First-principles data

[DFT (PBEsol)] tetragonal Cu2ZnO4 (space group #141), carriers: electrons, per-atom: 0.05: superconducting temperature with 0.05 electrons per atom = 0.0 K, superconducting temperature by anisotropic theory with 0.05 electrons per atom = 0.2 K, electron-phonon coupling λ with 0.05 electrons per atom = 0.28, logarithmic mean energy of the phonons that couple with 0.05 electrons per atom = 30.2 meV